Computed values

* monoclinic V₄Mn₅O₁₂ (C2/c, monoclinic): r²SCAN enthalpy of formation -2.33 eV/atom
* tetragonal Ti₂Ge (I4/mcm, tetragonal): LDA (remark: doubtful: it includes the strain energy of another functional's geometry) enthalpy of formation -0.61 eV/atom
* Au2Ag3 (R-3m): r²SCAN enthalpy of formation -0.05 eV/atom
* orthorhombic Fe₃Co (Cmmm, orthorhombic): PBEsol enthalpy of formation 0.01 eV/atom
* tetragonal TiCr₅Ga₂ (P-4m2, tetragonal): optB88-vdW (remark: doubtful: it includes the strain energy of another functional's geometry) enthalpy of formation -0.06 eV/atom
* monoclinic P₂AsSe₂ (C2/m, monoclinic): SOGGA (remark: doubtful: it includes the strain energy of another functional's geometry) enthalpy of formation 0.05 eV/atom
* tetragonal Pt₄Co₄Ge (I4/mmm, tetragonal): PBEsol enthalpy of formation -0.13 eV/atom
* CaSnS2 (P4/nmm), started as Pmn21: PET-OMat-S (machine-learned potential) enthalpy of formation -1.28 eV/atom
* rhombohedral Be₂Zn₃Te₅ (R3m, rhombohedral): PET-MAD-S 1.6+D3(BJ) (machine-learned potential) enthalpy of formation -0.50 eV/atom
* Co5B2 (C2/c): HSE06 (remark: doubtful) enthalpy of formation -0.13 eV/atom
* rhombohedral Sc₂STe₂ (R-3m, rhombohedral): GAM (remark: doubtful: it includes the strain energy of another functional's geometry) enthalpy of formation -0.92 eV/atom
* MnFe3B4 (C2/m): MACE-MPA-0 (machine-learned potential) enthalpy of formation -0.43 eV/atom
* tetragonal ZrHfCu (P4/nmm, tetragonal): WC (remark: doubtful: it includes the strain energy of another functional's geometry) enthalpy of formation -0.13 eV/atom
* tetragonal PdGe₃P₄ (I-42m, tetragonal): optB86b-vdW (remark: doubtful: it includes the strain energy of another functional's geometry) enthalpy of formation -0.08 eV/atom
* Mg6S5Te (C2): PET-OMat-S+D3(BJ) (machine-learned potential) enthalpy of formation -1.37 eV/atom
* trigonal WMo₃S₄Se₂Te₂ (P3m1, trigonal), P3m1 ordered phase, 4% dissimilar pairs: rev-vdW-DF2 enthalpy of formation -0.69 eV/atom
* Ca3Sn2O7 (I4/mmm): vdW-DF-cx (remark: doubtful: it includes the strain energy of another functional's geometry) enthalpy of formation -2.41 eV/atom
* Fe2CoPt3 (P2/m): PET-OMat-S (machine-learned potential) enthalpy of formation -0.20 eV/atom
* tetragonal LiPbTeF (P4/nmm, tetragonal): SevenNet-l3i5 (machine-learned potential) enthalpy of formation -1.34 eV/atom
* orthorhombic V₂Al (Cmcm, orthorhombic): r²SCAN enthalpy of formation -0.20 eV/atom
* InAlTe2 (R3m): r²SCAN enthalpy of formation -0.36 eV/atom
* hexagonal SrPd₃Au₂ (P6/mmm, hexagonal): HSE06 (remark: doubtful: it includes the strain energy of another functional's geometry) enthalpy of formation -0.55 eV/atom
* La2RhPt3Si4 (P-4m2): PBEsol enthalpy of formation -1.17 eV/atom
* monoclinic Mo₇Ni₃ (C2/m, monoclinic): PBEsol enthalpy of formation 0.08 eV/atom